Simulation summary

Within r²SCAN, the (0001) surface of D019 ZrNi3 in P63/mmc (no spin) is found to have a work function of 4.60 eV.

Within r²SCAN, BaSm$_2$MgO$_5$ in P4/mbm, No. 127 is found to have a formation energy of -3.25 eV per atom.